DFT results

Crystal & Case & Method & Remark & Frozen-geometry removal energy E$_{rem}$ of neutral HfF [eV] \\
\hline
monoclinic-phase HfO$_{2}$ ($\bar{1}$11), bare prior to replacing O with 2 F (0.8 per square nanometre) & recoil ejection of HfF from the surface, kick along the outward normal to the group HfF as a whole with ligands that it shared with its neighbours, which has 6 Hf-O and 2 F-Hf bonds to the surface and whose Hf lies 1.59 Å below the highest atom, 1.31 nm² cell at 0 K & PBEsol on r2SCAN geometries & not checked against measurements & 19.72 \\